DFT results

a-InGaZnO4 at a low density of 5.24 g/cm³, O atom (neighbours Ga at 1.89 Å (which has 4 O), In at 2.07 Å (5 O), In at 2.26 Å (4 O); 3.91 Å from the defect) at an O vacancy holding one H (charge 0; as H on metal; the missing O was bonded to 2 In and 2 Zn; nearest metals In at 2.1 Å, Zn at 2.4 Å, In at 2.4 Å, Zn at 2.6 Å and Ga at 4.1 Å) / LAK on r²SCAN geometries (remark: not checked against measurements; a learned potential made the glass; this form is never the stable one in HSE06) / ¹⁷O a_iso: -66.2 MHz / principal value of A(¹⁷O) with the smallest magnitude: -55.1 MHz / ¹⁷O hyperfine tensor eigenvalue of second-largest magnitude: -55.8 MHz / ¹⁷O hyperfine tensor eigenvalue of greatest magnitude: -87.8 MHz